DFT-r2SCAN gives Fe7SnN2 (P4/mmm) a DOS at EF of 0.46 per eV per atom. DFT-r2SCAN gives TiRhIrIn (I-4m2) a DOS at EF of 0.28 per eV per atom. DFT-r2SCAN predicts that LaMgGe (P4/nmm) has a DOS at EF of 0.30 per eV per atom. DFT-r2SCAN gives TaV2Mo6 (#2) a DOS at EF of 0.53 per eV per atom. DFT-r2SCAN gives Cu12Sb3AsS16 (#38) a DOS at EF of 0.093 per eV per atom. DFT-r2SCAN gives RhGaGe (Ima2) a DOS at EF of 0.41 per eV per atom. DFT-r2SCAN gives Mn2Au3Al3 (#193) a DOS at EF of 0.27 per eV per atom. DFT-r2SCAN gives YAg2Sn (#59) a DOS at EF of 0.39 per eV per atom.